According to LC-ωPBE-D3(BJ)/SMD//B3LYP-D4, the aqueous cleavage of the Si-Ge bond of SiH(SiH3)2-GeH3 (a cluster model of SiGe) by HF (3 further explicit waters, etchant at 1 mol/L, associative path) (remark: this method missed its lab check; ωB97M-V's barriers for Ge and SiGe are far above those from measured etch rates) has a Gibbs free energy barrier at 25 °C (largest rise from the reactants or any preceding minimum) of 126.0 kJ mol⁻¹ and a decadic logarithm of the Eyring–Polanyi rate per bond in s⁻¹ at 25 °C with etchant at 1 mol dm⁻³ of -9.3.

According to LC-ωPBE-D3(BJ)/SMD//B3LYP-D4, the cleavage of the Ga–O bond of [Ga(OH)3-OSi(OH)3]⁻ (a cluster model for gallium silicate) by OH⁻ in water (3 further explicit waters, etchant at 1 mol/L, hydrolysis) (remark: this method missed its lab check; continuum solvation is poor at so high a charge; the metal has fewer neighbors than in many solids, so may react far more easily than its film; the metal may hold too few waters; ωB97M-V's barriers on metals are below measured ones; forms with a further bridge, which can be much lower, were left out) has a Gibbs free energy barrier at 25 °C (largest rise from the reactants or any preceding minimum) of 41.2 kJ mol⁻¹ and a decadic logarithm of the Eyring–Polanyi rate per bond in s⁻¹ at 25 °C with etchant at 1 mol dm⁻³ of 5.6.

According to DLPNO-CCSD(T)/CBS//B3LYP-D4 plus ωB97M-V/SMD solvation, aqueous acid attack by H3O⁺ on cluster-modeled SiO2 (Si(OH)3-OSi(OH)3) with hydrolytic Si-O bond rupture (1 further explicit water, etchant at 1 mol/L, associative path) (remark: this method missed its lab check; with so few waters the separated reactants lie too high, so the etchant seems too reactive) has a Gibbs free energy barrier at 25 °C (largest rise from the reactants or any preceding minimum) of 87.4 kJ mol⁻¹ and a decadic logarithm of the Eyring–Polanyi rate per bond in s⁻¹ at 25 °C with etchant at 1 mol dm⁻³ of -2.5.

At the PBE0-D3(BJ)/SMD//B3LYP-D4 level, the aqueous oxidation of the Si-B bond of SiH2(OH)-BH3⁻ (a cluster model of boron-doped silicon) by HO2⁻ (3 further explicit waters, etchant at 1 mol/L, an alternative to the lowest path found, multistep oxidation) (remark: this method missed its lab check; continuum solvation is poor at so high a charge) shows a Gibbs free energy barrier at 25 °C (largest rise from the reactants or any preceding minimum) of 83.9 kJ mol⁻¹.

According to LC-ωPBE-D3(BJ)/SMD//B3LYP-D4, aqueous-phase oxidation of the germanium–hydrogen bond of Ge(GeH3)F2-H, a cluster representing germanium, by peroxyacetic acid (3 further explicit waters, etchant at 1 mol/L, one-step oxidation) (remark: this method missed its lab check; B3LYP-D4 and ωB97M-V disagree, so the saddle may be misplaced; ωB97M-V's barriers for Ge and SiGe are far above those from measured etch rates) has a Gibbs free energy barrier at 25 °C (largest rise from the reactants or any preceding minimum) of 162.3 kJ mol⁻¹ and a decadic logarithm of the Eyring–Polanyi rate per bond in s⁻¹ at 25 °C with etchant at 1 mol dm⁻³ of -15.6.

At the r2SCAN-D4/SMD//B3LYP-D4 level, the aqueous cleavage of the Hf-O bond of Hf(OH)3-OTi(OH)3 (a cluster model of doped or mixed HfO2) by F⁻ (3 further explicit waters, etchant at 1 mol/L, a path on which the metal first binds the new group) (remark: this method missed its lab check; the metal has fewer neighbors than in many solids, so may react far more easily than its film; the metal may hold too few waters; ωB97M-V's barriers on metals are below measured ones; forms with a further bridge, which can be much lower, were left out) shows a Gibbs free energy barrier at 25 °C (largest rise from the reactants or any preceding minimum) of 55.5 kJ mol⁻¹ and a decadic logarithm of the Eyring–Polanyi rate per bond in s⁻¹ at 25 °C with etchant at 1 mol dm⁻³ of 3.1.

At the DLPNO-CCSD(T)/CBS//B3LYP-D4 plus ωB97M-V/SMD solvation level, the aqueous cleavage of the Si-H bond of Si(GeH3)(OH)2-H (a cluster model of SiGe) by OH⁻ (3 further explicit waters, etchant at 1 mol/L, associative path) (remark: this method missed its lab check) shows a Gibbs free energy barrier at 25 °C (largest rise from the reactants or any preceding minimum) of 55.0 kJ mol⁻¹ and a decadic logarithm of the Eyring–Polanyi rate per bond in s⁻¹ at 25 °C with etchant at 1 mol dm⁻³ of 3.2.

According to LC-ωPBE-D3(BJ)/SMD//B3LYP-D4, Ga–Sb hydrolysis (cluster: Ga(OH)2(H2O)-SbH2, model for: GaSb, reagent and solvent: water) (3 further explicit waters, in pure water, hydrolysis) (remark: this method missed its lab check; the metal has fewer neighbors than in many solids, so may react far more easily than its film; the metal may hold too few waters; ωB97M-V's barriers on metals are below measured ones) has a Gibbs free energy barrier at 25 °C (largest rise from the reactants or any preceding minimum) of 87.5 kJ mol⁻¹ and a log10 of the pseudo-first-order Eyring rate constant per bond in s⁻¹ at 25 °C in pure water of -2.5.

According to LC-ωPBE-D3(BJ)/SMD//B3LYP-D4, Si-H oxidation in Si(GeH3)2(SiH3)-H (SiGe model cluster) by CH3COOOH(aq) (3 further explicit waters, etchant at 1 mol/L, one-step oxidation) (remark: this method missed its lab check; B3LYP-D4 and ωB97M-V disagree, so the saddle may be misplaced) has a Gibbs free energy barrier at 25 °C (largest rise from the reactants or any preceding minimum) of 159.1 kJ mol⁻¹ and a decadic logarithm of the Eyring–Polanyi rate per bond in s⁻¹ at 25 °C with etchant at 1 mol dm⁻³ of -15.1.

According to DLPNO-CCSD(T)/CBS//B3LYP-D4 plus ωB97M-V/SMD solvation, NH3-mediated water attack that cleaves the Si–C bond of SiF3-CH3 (a molecular model of a low-κ organosilicate) in aqueous solution (3 further explicit waters, etchant at 1 mol/L, associative path) (remark: this method missed its lab check) has a Gibbs free energy barrier at 25 °C (largest rise from the reactants or any preceding minimum) of 150.6 kJ mol⁻¹ and a decadic logarithm of the Eyring–Polanyi rate per bond in s⁻¹ at 25 °C with etchant at 1 mol dm⁻³ of -13.6.

At the r2SCAN-D4/SMD//B3LYP-D4 level, the wet chemical oxidation of the Ge-Si bond in SiGe (cluster model Ge(GeH3)(SiH3)(OH)-SiH3) by HO2⁻ in water (3 further explicit waters, etchant at 1 mol/L, multistep oxidation) (remark: this method missed its lab check; ωB97M-V's barriers for Ge and SiGe are far above those from measured etch rates) shows a Gibbs free energy barrier at 25 °C (largest rise from the reactants or any preceding minimum) of 20.5 kJ mol⁻¹ and a decadic logarithm of the Eyring–Polanyi rate per bond in s⁻¹ at 25 °C with etchant at 1 mol dm⁻³ of 9.2.

According to LC-ωPBE-D3(BJ)/SMD//B3LYP-D4, the aqueous etch step in which acetic acid breaks the Si-O bond of the SiO2 model cluster Si(OH)3-OSi(OH)3 (3 further explicit waters, etchant at 1 mol/L, associative path) (remark: this method missed its lab check) has a Gibbs free energy barrier at 25 °C (largest rise from the reactants or any preceding minimum) of 77.2 kJ mol⁻¹ and a decadic logarithm of the Eyring–Polanyi rate per bond in s⁻¹ at 25 °C with etchant at 1 mol dm⁻³ of -0.7.

According to r2SCAN-D4/SMD//B3LYP-D4, the Si–Si bond-breaking reaction of NH4⁺/F⁻ with Si(SiH3)F2-SiH3, a cluster model for silicon, in water (3 further explicit waters, etchant at 1 mol/L, its parts already together, an alternative to the lowest path found, associative path) (remark: this method missed its lab check; rough, as a constrained structure stands in for a saddle) has a Gibbs free energy barrier at 25 °C (largest rise from the reactants or any preceding minimum) of 65.4 kJ mol⁻¹.

At the ωB97M-V/C-PCM//B3LYP-D4 level, the aqueous cleavage of the Si-Si bond of Si(GeH3)(SiH3)(OH)-SiH3 (a cluster model of SiGe) by F⁻ (3 further explicit waters, etchant at 1 mol/L, an alternative to the lowest path found, associative path) (remark: this method missed its lab check) shows a Gibbs free energy barrier at 25 °C (largest rise from the reactants or any preceding minimum) of 60.7 kJ mol⁻¹.

At the PBE0-D3(BJ)/SMD//B3LYP-D4 level, the breaking of the Si-O bond of SiH3-OH with HF as the aqueous etchant (3 further explicit waters, etchant at 1 mol/L, associative path) (remark: this method missed its lab check) shows a Gibbs free energy barrier at 25 °C (largest rise from the reactants or any preceding minimum) of 50.1 kJ mol⁻¹ and a decadic logarithm of the Eyring–Polanyi rate per bond in s⁻¹ at 25 °C with etchant at 1 mol dm⁻³ of 4.0.

At the PBE0-D3(BJ)/SMD//B3LYP-D4 level, the aqueous cleavage of the Si-O bond of Si(OH)2-O in the ring Si(OH)2O(Si(OH)2O)2 (a cluster model of strained SiO2) by water (helped by H3PO4) (3 further explicit waters, etchant at 1 mol/L, associative path) (remark: this method missed its lab check) shows a Gibbs free energy barrier at 25 °C (largest rise from the reactants or any preceding minimum) of 64.3 kJ mol⁻¹ and a decadic logarithm of the Eyring–Polanyi rate per bond in s⁻¹ at 25 °C with etchant at 1 mol dm⁻³ of 1.5.

According to ωB97M-V/C-PCM//B3LYP-D4, the breaking of the Si-N bond of the SiN_x model cluster SiF3-N(SiH3)2 by the HF/H3O⁺ pair in water (3 further explicit waters, etchant at 1 mol/L, its parts already together, an alternative to the lowest path found, associative path) (remark: this method missed its lab check; ωB97M-V's Si-N barriers are far below those from measured etch rates) has a Gibbs free energy barrier at 25 °C (largest rise from the reactants or any preceding minimum) of 63.2 kJ mol⁻¹.

According to ωB97M-V/SMD//B3LYP-D4, the wet chemical oxidation of the Ge-Si bond in SiGe (cluster model Ge(SiH3)F2-SiH3) by HO2⁻ in water (3 further explicit waters, etchant at 1 mol/L, multistep oxidation) (remark: this method missed its lab check; ωB97M-V's barriers for Ge and SiGe are far above those from measured etch rates) has a free energy of activation ΔG_act (25 °C, max. rise from reactants or any prior minimum, even off-path) of 62.8 kJ mol⁻¹, a decadic logarithm of the Eyring–Polanyi rate per bond in s⁻¹ at 25 °C with etchant at 1 mol dm⁻³ of 1.8 and a dilute-limit log k at 25 °C (k = second-order Eyring rate constant per bond in M⁻¹ s⁻¹) of 9.3.

At the r2SCAN-D4/SMD//B3LYP-D4 level, the breaking of the Si–O bond by an aqueous OH⁻ ion in a Si(OSiH3)2(NH2)-OSiH3 cluster representing silicon oxynitride (3 further explicit waters, etchant at 1 mol/L, associative path) (remark: this method missed its lab check) shows a Gibbs free energy barrier at 25 °C (largest rise from the reactants or any preceding minimum) of 42.1 kJ mol⁻¹ and a decadic logarithm of the Eyring–Polanyi rate per bond in s⁻¹ at 25 °C with etchant at 1 mol dm⁻³ of 5.4.

At the ωB97M-V/C-PCM//B3LYP-D4 level, Si-Si bond cleavage in SiH2(OH)-SiF3 (a cluster model of silicon) by HF in aqueous solution (3 further explicit waters, etchant at 1 mol/L, associative path) (remark: this method missed its lab check) shows a free energy of activation ΔG_act (25 °C, max. rise from reactants or any prior minimum, even off-path) of 42.4 kJ mol⁻¹ and a decadic logarithm of the Eyring–Polanyi rate per bond in s⁻¹ at 25 °C with etchant at 1 mol dm⁻³ of 5.4.

According to ωB97M-V/SMD//B3LYP-D4, the aqueous cleavage of the Si-O bond of Si(CH(CH3)2)(OH)2-OSiH3 (a cluster model of a low-k film or a silane's monolayer) by HF with H3O⁺ (3 further explicit waters, etchant at 1 mol/L, its parts already together, a second alternative to the lowest path found, associative path) (remark: this method missed its lab check; a structure keeps a stray imaginary mode) has a Gibbs free energy barrier at 25 °C (largest rise from the reactants or any preceding minimum) of 71.7 kJ mol⁻¹.

According to r2SCAN-D4/SMD//B3LYP-D4, Si-O bond breaking by aqueous HF/HCl etchant in the Si(CH3)(OH)2-OSiH3 cluster model of low-k carbon-doped oxide (3 further explicit waters, etchant at 1 mol/L, its parts already together, an alternative to the lowest path found, associative path) (remark: this method missed its lab check) has a Gibbs free energy barrier at 25 °C (largest rise from the reactants or any preceding minimum) of 59.4 kJ mol⁻¹.

According to DLPNO-CCSD(T)/CBS//B3LYP-D4 plus ωB97M-V/SMD solvation, the aqueous cleavage of the Si-H bond of Si(SiH3)(PH2)(OH)-H (a cluster model of silicon with phosphorus) by F⁻ (3 further explicit waters, etchant at 1 mol/L, associative path) (remark: this method missed its lab check; rough, as its top isn't a saddle) has a Gibbs free energy barrier at 25 °C (largest rise from the reactants or any preceding minimum) of 94.1 kJ mol⁻¹ and a decadic logarithm of the Eyring–Polanyi rate per bond in s⁻¹ at 25 °C with etchant at 1 mol dm⁻³ of -3.7.

At the PBE0-D3(BJ)/SMD//B3LYP-D4 level, the aqueous oxidation of the Si-Si bond of Si(OSiH3)3-SiH3 (a cluster model of silicon under its native oxide) by HO2⁻ (3 further explicit waters, etchant at 1 mol/L, multistep oxidation) (remark: this method missed its lab check; rough, as its top isn't a saddle) shows a Gibbs free energy barrier at 25 °C (largest rise from the reactants or any preceding minimum) of 40.1 kJ mol⁻¹ and a decadic logarithm of the Eyring–Polanyi rate per bond in s⁻¹ at 25 °C with etchant at 1 mol dm⁻³ of 5.8.